Calculated properties

bare (-111)-oriented monoclinic ZrO2 surface, ordered monolayer of the carboxylic acid C13H10O2 (R-COOH → RCOO* + H*, R = biphenyl-4-yl, H* on a surface anion)
functional: rev-vdW-DF2
remark: not checked against measurements; a small difference, which magnifies errors
ΔE per added molecule (2.25 → 4.51 molecules/nm², ΔE < 0 favorable): -2.3 eV

bare (101)-oriented anatase TiO2 substrate, ordered monolayer of the carboxylic acid C5H10O2 (R-COOH → RCOO* + H*, R = butyl, H* on a surface anion)
functional: BEEF-vdW on rev-vdW-DF2 geometries
remark: not checked against measurements; a small difference, which magnifies errors
ΔE per added molecule (2.58 → 3.45 molecules/nm², ΔE < 0 favorable): -0.9 eV

bare (110)-oriented NiAl surface, ordered monolayer of the carboxylic acid C7HF5O2 (R-COOH → RCOO* + ½ H2, R = pentafluorophenyl)
functional: BEEF-vdW on rev-vdW-DF2 geometries
remark: not checked against measurements; a small difference, which magnifies errors
ΔE per added molecule (2.89 → 3.46 molecules/nm², ΔE < 0 favorable): -2.2 eV
ΔE per added molecule (3.46 → 4.33 molecules/nm², ΔE < 0 favorable): -1.5 eV

bare (100)-oriented TiN surface, ordered monolayer of the sulfonic acid C10H5F17O3S (R-SO3H → RSO3* + ½ H2, R = 1H,1H,2H,2H-perfluorodecyl)
functional: BEEF-vdW on rev-vdW-DF2 geometries
remark: not checked against measurements; a small difference, which magnifies errors
ΔE per added molecule (2.80 → 3.20 molecules/nm², ΔE < 0 favorable): -2.5 eV
ΔE per added molecule (3.20 → 3.74 molecules/nm², ΔE < 0 favorable): -3.7 eV

adsorbate-free Co(0001) surface, ordered monolayer of the carboxylic acid C19H38O2 (R-COOH → RCOO* + ½ H2, R = octadecyl)
functional: r²SCAN+rVV10 on rev-vdW-DF2 geometries
remark: not checked against measurements; a small difference, which magnifies errors
ΔE per added molecule (3.81 → 4.76 molecules/nm², ΔE < 0 favorable): -2.6 eV
ΔE per added molecule (4.76 → 5.44 molecules/nm², ΔE < 0 favorable): -2.8 eV

bare (1-102)-oriented α-Al2O3 substrate, ordered monolayer of the carboxylic acid C5H10O2 (R-COOH → RCOO* + H*, R = butyl, H* on a surface anion)
functional: optB88-vdW on rev-vdW-DF2 geometries
remark: not checked against measurements; a small difference, which magnifies errors
ΔE per added molecule (2.74 → 4.11 molecules/nm², ΔE < 0 favorable): -3.6 eV

bare β-Ga2O3(010), ordered monolayer of the sulfonic acid C8H18O3S (R-SO3H → RSO3* + H*, R = octyl, H* on a surface anion)
functional: BEEF-vdW on rev-vdW-DF2 geometries
remark: not checked against measurements; the uncoated surface has a lower, rebuilt form; a small difference, which magnifies errors
ΔE per added molecule (1.46 → 2.91 molecules/nm², ΔE < 0 favorable): -2.5 eV
ΔE per added molecule (2.91 → 4.37 molecules/nm², ΔE < 0 favorable): -2.1 eV

bare (110)-oriented RuAl surface, ordered monolayer of the carboxylic acid C9H18O2 (R-COOH → RCOO* + ½ H2, R = octyl)
functional: optB88-vdW on rev-vdW-DF2 geometries
remark: not checked against measurements; r2SCAN+rVV10's magnetism here may be an artefact; a small difference, which magnifies errors
ΔE per added molecule (3.19 → 3.99 molecules/nm², ΔE < 0 favorable): -2.9 eV
ΔE per added molecule (3.99 → 5.32 molecules/nm², ΔE < 0 favorable): -2.4 eV

bare RuO2(110), ordered monolayer of the phosphonic acid C18H39O3P (R-PO(OH)2 → RPO3H* + H*, R = octadecyl, H* on a surface anion)
functional: rev-vdW-DF2
remark: not checked against measurements; r2SCAN+rVV10's magnetism here may be an artefact; a small difference, which magnifies errors; at one density or more, not every molecule is bonded to the surface; at one density or more, protons moved, so the layer isn't quite the equation's product; at one density or more, without spin, though the layer may be magnetic; at one density or more, a proton has passed between the heads, so the equation gives their average form
ΔE per added molecule (3.40 → 5.10 molecules/nm², ΔE < 0 favorable): -2.5 eV

bare Ti(0001), ordered monolayer of the phosphonic acid C4H11O3P (R-PO(OH)2 → RPO3H* + ½ H2, R = butyl)
functional: optB88-vdW on rev-vdW-DF2 geometries
remark: not checked against measurements; r2SCAN+rVV10's magnetism here may be an artefact; a small difference, which magnifies errors; at one density or more, without spin, though the layer may be magnetic
ΔE per added molecule (3.85 → 4.49 molecules/nm², ΔE < 0 favorable): -4.7 eV

bare Mo(110), ordered monolayer of the phosphonic acid C11H25O3P (R-PO(OH)2 → RPO3H* + ½ H2, R = undecyl)
functional: rev-vdW-DF2
remark: not checked against measurements; a small difference, which magnifies errors
ΔE per added molecule (3.58 → 4.09 molecules/nm², ΔE < 0 favorable): -4.1 eV

bare Ir(111), ordered monolayer of the alkyne C10H18 (R-C≡CH → RCC* + ½ H2, R = octyl)
functional: rev-vdW-DF2
remark: not checked against measurements; a thicker slab probably binds a little more strongly; a small difference, which magnifies errors
ΔE per added molecule (3.93 → 4.49 molecules/nm², ΔE < 0 favorable): -1.9 eV
ΔE per added molecule (4.49 → 5.24 molecules/nm², ΔE < 0 favorable): -0.8 eV